MnVB6 [Cm, monoclinic] by WC (remark: doubtful: it includes the strain energy of another functional's geometry) => excess enthalpy over a mechanical mixture of C2/m VB3 and C2/m MnB3 9.759 meV per atom